oxygen vacancy with 2 incorporated fluorine atoms near the interface of amorphous La2O3 on amorphous SiO2, distance from interface 1 into the amorphous La2O3: 1.8 Å
functional: HSE06
remark: one site in one model; a metastable level; includes a wider rearrangement of the stack; this method missed its lab check
defect level (+1/0) above E_V of a-La2O3: 1.19 eV